RuTi [Pm-3m, cubic], palladium diffusion by exchange with a vacancy, occupying the Ti lattice site, associated with a missing Ti atom
functional: PBEsol on r²SCAN geometries
remark: the same calculation in r2SCAN missed its lab check; may not be converged with the cell's size; an upper bound
Q at fixed vacancy concentration: 3.07 eV

TiSi2 [Cmcm, orthorhombic], interstitial nitrogen (N_i) diffusion, highest saddle point along the three-dimensional migration path, N with 2 Si in its first coordination shell
functional: r2SCAN
shortest nitrogen-silicon distance: 1.67 Å
distance from N to the nearest ideal Si lattice site: 1.30 Å
N jump distance: 0.92 Å

O vacancy with 2 N in place of 2 O beside it near the interface of orthorhombic Hf0.5Zr0.5O2(100) on amorphous Al2O3, 0.0 Å deep in a-Al2O3, measured from interface 1
functional: HISS
remark: one site in one model; a metastable level in HSE06; involves a charge at which two N have bonded as N2 or its anion; the defect moves or rebonds away from this site; a nearby site is lower; a lower state of another sort isn't counted; includes a wider rearrangement of the stack; its depth differs with its charge; the same calculation in HSE06 missed its lab check
trap level Et(+6/+5) referenced to EV of orthorhombic Hf0.5Zr0.5O2: 3.11 eV

ordered Hf0.5Zr0.5O2 [Cmmm, orthorhombic], Ag_Zr defect
functional: r2SCAN
Bader charge of the Ag atom in charge state +1: 1.60 e
Bader charge of the Ag atom in charge state 0: 1.47 e
Bader charge of the Ag atom in charge state -1: 1.31 e
Bader charge of the Ag atom in charge state -2: 1.09 e
Bader charge of the Ag atom in charge state -3: 0.71 e